When plumbous oxide (PbO) [P4/nmm, no. 129] is calculated with rVV10, the cell parameter a is 4.081 angstrom, the length of lattice vector c is 4.992 angstrom, the crystallographic density D_x is 8.916 g/cm3, the average nearest-neighbour interatomic distance is 2.364 angstrom and the mean layer spacing is 4.992 angstrom. In the lab, it shows a = 3.98, c = 5.02 Å (tetragonal) and a density of 9.35 g/cm³ (litharge (tetragonal)).

We ran rev-vdW-DF2 on ScGe2InTe5 [P3m1, no. 156] and found that its cell parameter a is 4.138 angstrom and its length of lattice vector c is 17.69 angstrom.

When Ge_Sb (next to 1 B and 3 Ga) in GaBSb2 [R3m, no. 160] (7.14% Ge-doped) is calculated with r²SCAN, the cell parameter a is 3.973 angstrom, the length of lattice vector c is 20.03 angstrom, the average distance from the impurity site to the 4 nearest atoms is 2.305 angstrom and the atomic volume change ΔΩ/Ω_0 is -2.384 %.

When InCr3O4Cl4 [Fmm2, no. 42] is calculated with rev-vdW-DF2, the cell parameter a is 6.611 angstrom, the length of lattice vector b is 7.770 angstrom, the length of lattice vector c is 15.69 angstrom, the crystallographic density D_x is 3.927 g/cm3, the average nearest-neighbour interatomic distance is 2.120 angstrom and the mean layer spacing is 7.845 angstrom.

We ran LDA on N substituting for O (site 1 of 3) in Si2CO6 [C2] (4.17% N) and found that its cell parameter a is 7.503 angstrom, its length of lattice vector b is 4.822 angstrom, its length of lattice vector c is 5.031 angstrom, its average distance from the dopant atom to the nearest neighboring atom is 1.393 angstrom and its atomic volume change ΔΩ/Ω_0 is 0.579 %.

We ran GGA-PBE on HgBe3S4 [Cm] and found that its cell parameter a is 13.55 angstrom, its length of lattice vector b is 3.580 angstrom, its length of lattice vector c is 6.360 angstrom and its lattice angle β of the conventional cell is 116.5 degrees.

When C4Si [R-3m] is calculated with GGA-PBEsol, the cell parameter a is 2.758 angstrom, the length of lattice vector c is 34.27 angstrom, the crystallographic density D_x is 3.360 g/cm3, the average nearest-neighbour interatomic distance is 1.605 angstrom and the closest atom–atom distance is 1.531 angstrom.

When TaVSe8 [P422, no. 89] is calculated with GGA-PBEsol, the cell parameter a is 5.817 angstrom, the length of lattice vector c is 6.272 angstrom, the crystallographic density D_x is 6.758 g/cm3, the average nearest-neighbour interatomic distance is 2.555 angstrom and the average distance from V to its 8 nearest neighbors is 2.579 angstrom.

We ran GGA-PBE on YLuSe2F2 [R-3m, no. 166] and found that its cell parameter a is 4.037 angstrom, its length of lattice vector c is 26.74 angstrom, its crystallographic density D_x is 6.067 g/cm3, its average nearest-neighbour interatomic distance is 2.581 angstrom and its closest atom–atom distance is 2.357 angstrom.

When SbNbTe4 [Pmn2_1, no. 31] is calculated with PBE+D3(BJ), the cell parameter a is 3.655 angstrom, the length of lattice vector b is 6.248 angstrom, the length of lattice vector c is 14.34 angstrom, the crystallographic density D_x is 7.354 g/cm3, the average nearest-neighbour interatomic distance is 2.870 angstrom and the mean layer spacing is 7.170 angstrom.

When In2Bi [P-6m2, no. 187] is calculated with GGA-PBEsol, the cell parameter a is 5.473 angstrom, the length of lattice vector c is 3.214 angstrom, the crystallographic density D_x is 8.734 g/cm3, the average nearest-neighbour interatomic distance is 3.178 angstrom and the closest atom–atom distance is 3.160 angstrom.

When ordered AlP0.5As0.5 [P3m1, no. 156] is calculated with r²SCAN, the cell parameter a is 3.945 angstrom and the length of lattice vector c is 19.31 angstrom.